Q: What does PBEsol give for CuZnO2 (P3m1)?
A: The density of states within about 0.2 eV of the Fermi level is 0.659 states/eV per atom, the mean Fermi velocity is 2.166 10⁵ m/s, the shear modulus (Hill average) is 30.65 GPa, the Young's modulus (Hill average) is 85.96 GPa, the elastic constant C11 is 193.6 GPa and the elastic constant C12 is 131.6 GPa.

Q: What does PBEsol give for F substituting for O (site 5 of 5) in Al2GeSiO7 (Cm) (14.3% F) (remark: doubtful: differences from other cells or methods may come from unequal k-meshes, smearings or other settings)?
A: The largest spin moment on one atom is 0.116 μB.

Q: What does PBEsol give for ordered GaAs0.8Sb0.2(100) surface (Imm2, #44) (6.1 Å thick layer)?
A: The mean distance to the nearest neighbour is 2.477 Å, the distance between the film's outermost nuclei is 4.841 Å and the shortest distance between two atoms is 2.444 Å.

Q: What does PBE give for ordered PdGe0.5Si0.5(100) surface (Pmn21, #31) (3.5 Å thick layer)?
A: The mean distance to the nearest neighbour is 2.355 Å, the distance between the film's outermost nuclei is 2.674 Å and the shortest distance between two atoms is 2.304 Å.

Task: estimate the PBEsol result for the (100) surface of Y2O2Te (yttrium oxytelluride) (I4/mmm, #139) (9.7 Å thick layer).
Answer: mean distance to the nearest neighbour 2.374 Å, distance between the film's outermost nuclei 7.778 Å and shortest distance between two atoms 2.074 Å

Task: estimate the PBEsol+D3(BJ) result for ordered In0.75Ga0.25N(010) surface (Cm, #8) (3.4 Å thick layer).
Answer: ionization energy 5.35 eV

Task: estimate the PBE result for a neutral As vacancy (V_As) (next to 2 Ga and 2 In) in As3Ga2In (Cm, #8) (cell size N_atoms = 30).
Answer: mean outward shift of the defect site's first shell of neighbours -0.243 Å and largest shift of a host atom 0.562 Å

Task: estimate the PBEsol result for FeMnNi9Pt (Amm2, #38).
Answer: formation energy -0.06 eV per atom